Calculated properties

triclinic AgIn₇O₂₄Y₈ in #2, (011) surface plane / DFT-r2SCAN / surface energy σ 1.21 J m⁻²
rhombohedral Ir₃ReY₂ in #166, (02-21) surface plane / DFT-r2SCAN / surface energy σ 2.23 J m⁻²
tetragonal MgPd₂Zn in #139, (101) surface plane / DFT-r2SCAN / surface energy σ 1.57 J m⁻²
monoclinic GeMg₃S₄Sc₂ in #12, (40-1) surface plane / DFT-r2SCAN / surface energy σ 0.54 J m⁻²
Pt2Zn in I4/mmm, (101) surface / DFT-r2SCAN / surface energy σ 1.74 J m⁻²
monoclinic Bi₂Na₆O in #12, (100) surface plane / r2SCAN+rVV10 / surface energy σ 0.32 J m⁻²
cubic PaV₂₆ in #229, (100) surface plane / DFT-r2SCAN / surface energy σ 2.42 J m⁻²
Ga7Al8SbAs16 in R3m, (10-11) surface / DFT-r2SCAN / surface energy σ 0.75 J m⁻²